When gaseous Mo(PMe3) (name: (trimethylphosphine)molybdenum) is calculated with ωB97M-V//ωB97X-D3(BJ) (remark: a ground state's spin is unsure), the relative electronic energy of the quintet state (septet = 0) is 0.07 eV.